La₆Al₂O in Fm-3m by MACE-MPA-0 (machine-learned potential) (remark: without LO-TO splitting) → highest phonon wavenumber at q = 0 (without LO–TO splitting) 240 cm⁻¹